Calculated properties

FeAl [Pm-3m], in tension along [111], other stresses relaxed / r²SCAN (remark: this method missed its lab check; a lower, probably false magnetic state was set aside; run without spin, though a magnetic state lies lower at the highest stress; in r2SCAN an instability sets in before the peak) / ideal tensile strength (first maximum of the true stress): 31.6 GPa / theoretical strength as a fraction of the modulus of elasticity E: 0.082
copper [Fm-3m, cubic], ordered alloy with Os substituting for 1 of 16 Cu atoms, neutral Cu15Os cell of space group Im-3m, uniaxial tension along [110], other stress components relaxed / GGA-PBEsol (remark: not checked against measurements; earlier instabilities weren't tested) / ideal tensile strength (first maximum of the true stress): 5.44 GPa / engineering strain corresponding to the ideal tensile strength: 7.0 % / ideal tensile strength change (σ_alloy − σ_host)/σ_host: -4.0 %
tungsten carbide [P-6m2, hexagonal], WC-type, uniaxial tension along [10-11], other stress components relaxed / GGA-PBEsol (remark: the same calculation in r2SCAN missed its lab check) / ideal tensile strength (first maximum of the true stress): 49.6 GPa
titanium nitride [Fm-3m, cubic], ordered alloy with Ta substituting for 1 of 8 Ti atoms, neutral Ti7TaN8 cell of symmetry Fm-3m, in tension along [100], other stresses relaxed / r²SCAN (remark: not checked against measurements; earlier instabilities weren't tested; the pure host has one before its peak) / ideal tensile strength (first maximum of the true stress): 33.8 GPa / engineering strain corresponding to the ideal tensile strength: 12.5 %
GaN [P63mc], ordered alloy with Ge on 1 of 8 Ga sites, wurtzite structure, neutral Ga7GeN8 cell of symmetry P3m1, in tension along [0001], other stresses relaxed / GGA-PBEsol (remark: not checked against measurements; earlier instabilities weren't tested) / ideal tensile strength (first maximum of the true stress): 26.8 GPa / engineering strain corresponding to the ideal tensile strength: 13.9 % / ideal tensile strength change (σ_alloy − σ_host)/σ_host: -20.1 %
defect-free fcc Ir, pulled normal to (331) at 0 K with the lateral lattice held and no shear, in its smallest cell, which allows no slip / RPBE (remark: not checked against measurements) / σ_ideal (peak normal tensile stress): 41.8 GPa
Ti2AlC [P6_3/mmc, hexagonal], MAX phase, [10-10] uniaxial tension, transverse stresses relaxed / RPBE (remark: the same calculation in r2SCAN missed its lab check; in r2SCAN an instability sets in before the peak) / ideal tensile strength (first maximum of the true stress): 26.7 GPa
silicon carbide [F-43m, cubic], stretched along [210], otherwise unconstrained / GGA-PBEsol (remark: the same calculation in r2SCAN missed its lab check) / ideal tensile strength (first maximum of the true stress): 57.6 GPa
hafnium diboride [P6/mmm, hexagonal], AlB2-type, uniaxial tension along [0001], other stress components relaxed / RPBE (remark: the same calculation in r2SCAN missed its lab check) / ideal tensile strength (first maximum of the true stress): 53.1 GPa
germanium [P6_3/mmc, hexagonal], hexagonal-diamond structure, in tension along [10-10], other stresses relaxed / RPBE (remark: the same calculation in r2SCAN missed its lab check) / ideal tensile strength (first maximum of the true stress): 11.3 GPa
boron arsenide [F-43m, cubic], relaxed [111] tensile loading at a fixed hydrostatic pressure of 4 GPa, with the pressurized crystal as the stress and strain reference / RPBE (remark: not checked against measurements) / ideal tensile strength (first maximum of the true stress): 29.2 GPa / engineering strain corresponding to the ideal tensile strength: 15 %
a perfect crystal of fluorite NiSi2, pulled normal to (113) at 0 K with the lateral lattice held and no shear, in its smallest cell, which allows no slip / RPBE (remark: not checked against measurements) / σ_ideal (peak normal tensile stress): 21.0 GPa
Cu3Sn [Pmmn, orthorhombic], D0a, b < c < a, uniaxial tension along [100], other stresses relaxed / RPBE (remark: the same calculation in r2SCAN missed its lab check) / ideal tensile strength (first maximum of the true stress): 4.92 GPa
fcc Au with Sn in place of Au at its Σ7 (321)[-111] symmetric tilt grain boundary, coverage of 1 Sn per 0.32 nm² of grain boundary, strained in tension perpendicular to the boundary at 0 K without Poisson contraction, 44-site bicrystal supercell with a smallest lateral dimension of 5.1 Å and boundaries separated by 12 Å / RPBE (remark: not checked against measurements; usually a few % past an instability) / σ_ideal (peak normal tensile stress): 5.5 GPa
hafnium oxide [Pca2_1, orthorhombic], polar orthorhombic, axes b < c < a, uniaxial tension along [100], other stresses relaxed / HSE06 on r²SCAN geometries (remark: the same calculation in r2SCAN missed its lab check; the functionals may not fail in the same way) / estimated ideal tensile strength σ_ideal at the r2SCAN peak-stress strain: 9.34 GPa
gallium phosphide [P6_3mc, hexagonal], B4 structure, tensile axis ∥ [0001], uniaxial stress state / r²SCAN (remark: this method missed its lab check) / ideal tensile strength (first maximum of the true stress): 16.4 GPa / theoretical strength as a fraction of the modulus of elasticity E: 0.088
cadmium telluride [F-43m, cubic], stretched along [211], otherwise unconstrained / HSE06 on r²SCAN geometries (remark: the same calculation in r2SCAN missed its lab check) / estimated ideal tensile strength σ_ideal at the r2SCAN peak-stress strain: 6.17 GPa
hafnium carbide [Fm-3m, cubic], stretched along [111], otherwise unconstrained / RPBE (remark: the same calculation in r2SCAN missed its lab check; in r2SCAN an instability sets in before the peak) / ideal tensile strength (first maximum of the true stress): 76.7 GPa
zinc oxide [P6_3mc, hexagonal], B4 structure, tensile axis ∥ [2-1-13], uniaxial stress state / GGA-PBEsol (remark: the same calculation in r2SCAN missed its lab check) / ideal tensile strength (first maximum of the true stress): 20.0 GPa
aluminum nitride [P6_3mc, hexagonal], ordered alloy with Bi substituting for 1 of 8 N atoms, wurtzite, charge-neutral Al8N7Bi supercell, space group P3m1, uniaxial tension along [0001], other stress components relaxed / GGA-PBEsol (remark: not checked against measurements; earlier instabilities weren't tested) / ideal tensile strength (first maximum of the true stress): 20.3 GPa / engineering strain corresponding to the ideal tensile strength: 9.4 % / ideal tensile strength change (σ_alloy − σ_host)/σ_host: -50.5 %
tantalum nitride [P-62m, hexagonal], ε structure, uniaxial tensile stress in the [10-10] direction / GGA-PBEsol (remark: the same calculation in r2SCAN missed its lab check) / ideal tensile strength (first maximum of the true stress): 47.9 GPa
magnesium aluminate [Fd-3m, cubic], spinel-type structure, tensile loading in the [100] direction, remaining stresses relaxed to zero / GGA-PBEsol (remark: the same calculation in r2SCAN missed its lab check; in r2SCAN an instability sets in before the peak) / ideal tensile strength (first maximum of the true stress): 24.9 GPa
ruthenium [P6_3/mmc, hexagonal], ordered alloy with Cu substituting for 1 of 16 Ru atoms, neutral Ru15Cu supercell, space group P-6m2, uniaxial tension along [0001], all other stress components relaxed / r²SCAN (remark: not checked against measurements; run without spin, though a magnetic state lies lower at the highest stress; earlier instabilities weren't tested; the pure host has one before its peak) / ideal tensile strength (first maximum of the true stress): 33.0 GPa / engineering strain corresponding to the ideal tensile strength: 12.5 % / ideal tensile strength change (σ_alloy − σ_host)/σ_host: -27.3 %
aluminum antimonide [F-43m, cubic], stretched along [111], otherwise unconstrained / RPBE (remark: the same calculation in r2SCAN missed its lab check) / ideal tensile strength (first maximum of the true stress): 8.84 GPa
WS2 [P63/mmc], 2H polytype, in tension along [0001], other stresses relaxed / optB88-vdW (remark: the same calculation in r2SCAN+rVV10 missed its lab check) / ideal tensile strength (first maximum of the true stress): 1.87 GPa
dimolybdenum carbide [Pbcn, orthorhombic], ζ-Fe2N-type, axis choice a < c < b, pulled along [100] under uniaxial-stress conditions / RPBE (remark: the same calculation in r2SCAN missed its lab check) / ideal tensile strength (first maximum of the true stress): 22.3 GPa
BeO [P63mc], wurtzite structure, in tension along [0001], other stresses relaxed / RPBE (remark: the same calculation in r2SCAN missed its lab check) / ideal tensile strength (first maximum of the true stress): 25.8 GPa
tungsten diselenide [P6_3/mmc, hexagonal], 2H phase, stretched in the [10-10] direction, transverse and shear stresses relaxed / optB88-vdW (remark: the same calculation in r2SCAN+rVV10 missed its lab check) / ideal tensile strength (first maximum of the true stress): 21.7 GPa
cobalt aluminide [Pm-3m, cubic], stretched along [110], otherwise unconstrained / r²SCAN (remark: this method missed its lab check; run without spin, though a magnetic state lies lower at the highest stress; in r2SCAN an instability sets in before the peak) / ideal tensile strength (first maximum of the true stress): 40.3 GPa / theoretical strength as a fraction of the modulus of elasticity E: 0.114
InN [P63mc], wurtzite structure, in tension along [10-10], other stresses relaxed / HSE06 on r²SCAN geometries (remark: the same calculation in r2SCAN missed its lab check) / estimated ideal tensile strength σ_ideal at the r2SCAN peak-stress strain: 25.8 GPa
hafnium [P6_3/mmc, hexagonal], stretched along [2-1-10], otherwise unconstrained / GGA-PBEsol (remark: the same calculation in r2SCAN missed its lab check) / ideal tensile strength (first maximum of the true stress): 5.34 GPa
gallium antimonide [F-43m, cubic], stretched along [211], otherwise unconstrained / GGA-PBEsol (remark: the same calculation in r2SCAN missed its lab check) / ideal tensile strength (first maximum of the true stress): 9.57 GPa